{"formula": "CH2CCHC adsorbed on Ir(111) precovered with 3.9 O per nm²", "case": "1.03 nm² cell", "xc": "rev-vdW-DF2", "shortest bond from adsorbate C to surface Ir [Å]": 1.98, "longest C-C bond length within the adsorbate [Å]": 1.46, "C-H bond length within the adsorbate [Å]": 1.10}